Computed values

Cs₂SmF₅ (Pnma) by r²SCAN+rVV10 (remark: 4f moments left out) → total magnetic moment per atom 0.00 μB per atom
La₂HgO₂ (I4/mmm) by r2SCAN meta-GGA → total magnetic moment per atom 0.00 μB per atom
ordered Hf₀.₂Zr₀.₈N (I4/m) by DFT (PBEsol) → total magnetic moment per atom 0.00 μB per atom
Pd3Zn (I4/mmm) by r2SCAN meta-GGA → total magnetic moment per atom 0.00 μB per atom